CrTi2SiC4 (P3m1) / TM / formation energy 0.02 eV atom⁻¹
ZrTe2Cl2 (C2/m) / rVV10 / formation energy -1.23 eV atom⁻¹
Nb2Al (I4/mmm) / HSE06 / formation energy -0.22 eV atom⁻¹
Au2ZnCl4 (I-42m) / PET-OMat-S (machine-learned potential) / formation energy -0.57 eV atom⁻¹
SrAg2GeS3Se (P1) / AM05 (remark: doubtful: it includes the strain energy of another functional's geometry) / formation energy -0.68 eV atom⁻¹
Sr2GeSe4 (Ama2) / r2SCAN / formation energy -1.51 eV atom⁻¹
Ta2CO (P3m1) / r2SCAN+D3(BJ) / formation energy -0.93 eV atom⁻¹
CaPdSiN (P4/nmm) / MS-PBEl / formation energy -0.93 eV atom⁻¹
GeSiO4 (Cc) / r2SCAN / formation energy -2.36 eV atom⁻¹
HfZr4Zn3 (P4/mmm) / PET-OMat-S (machine-learned potential) / formation energy -0.21 eV atom⁻¹
BaSr2CaO4 (Cmmm) / SCAN+rVV10 / formation energy -3.05 eV atom⁻¹
GaNbO4 (I-4m2) / PBEsol / formation energy -2.34 eV atom⁻¹
KGeO6I (P312) / optB88-vdW / formation energy -1.04 eV atom⁻¹
AlGaSnI6 (R3) / PBEsol+D3(BJ) (remark: doubtful: it includes the strain energy of another functional's geometry) / formation energy -0.83 eV atom⁻¹
CaMg2WO6 (R3) / r2SCAN+D3(BJ) / formation energy -2.87 eV atom⁻¹
MgHgSeTe (R3m) / PET-OMAD-S (machine-learned potential) / formation energy -0.60 eV atom⁻¹
YTaGe (P4/nmm) / WC (remark: doubtful: it includes the strain energy of another functional's geometry) / formation energy -0.65 eV atom⁻¹
Sr4GeSeI2 (P2/m) / HSE06 / formation energy -1.54 eV atom⁻¹
ordered BaTe0.75Se0.25 (Pm-3m) / rMS-RPBEl / formation energy -1.93 eV atom⁻¹
RuC2 (Immm) / MACE-MPA-0 (machine-learned potential) / formation energy 0.87 eV atom⁻¹
Th4N4Br3Cl (I4mm) / LAK (remark: doubtful: it includes the strain energy of another functional's geometry) / formation energy -2.41 eV atom⁻¹
Au2HPS4 (P1) / r2SCAN+SOC / formation energy -0.16 eV atom⁻¹
Pb2Zn2S3Te (Pm) / MACE-MPA-0 (machine-learned potential) / formation energy -0.53 eV atom⁻¹
SrAg2Al (R3m) / r2SCAN+SOC / formation energy -0.19 eV atom⁻¹